DFT results

orthorhombic SiTe (space group Cmc21), 2D form, 2 layers thick / HISS+SOC / E_vac − E_VBM 5.06 eV